Calculated properties

r2SCAN gives Li3ReH6 in Fm-3m a ρ of 4.026 g cm⁻³, an average nearest-neighbour interatomic distance of 1.894 angstrom, an a of 7.058 angstrom and an avg. 1NN shell distance (Li site) of 2.355 angstrom.